formula & symmetry & functional & result \\
\hline
K2AcNpTe4 & P2/m & r2SCAN+rVV10 & magnitude of the spin contribution to the neptunium magnetic moment in the presence of SOC 3.74 μ_B \\
CaBiCoO5 & P21/c & r2SCAN+U & magnitude of the spin contribution to the cobalt magnetic moment in the presence of SOC 2.85 μ_B \\
Y4CoAt5 & C2/m & r2SCAN+rVV10 & magnitude of the spin contribution to the cobalt magnetic moment in the presence of SOC 0.87 μ_B \\
CmClF2 & Cmcm & r²SCAN & abs(ms) on Cm (SOC) 6.32 μ_B; net spin moment with SOC 6.84 μB per formula unit \\